OSiO(a) → SiO(a) + O(a) on the Rh(111) facet
functional: rev-vdW-DF2
remark: not checked against measurements
reaction energy (each species adsorbed separately): -0.07 eV